| formula | system | functional | remark | E_ads − E_ads(clean surface), positive if weaker [eV] |
|---|---|---|---|---|
| N2O on (111)-oriented iridium with a preadsorbed MeCp density of 1.9 × 10¹⁴ cm⁻² | surface cell area 1.61 nm² | RPBE//rev-vdW-DF2 | the same calculation in rev-vdW-DF2 missed its lab check on clean surfaces; the clean surface's cell may differ in width | -0.14 |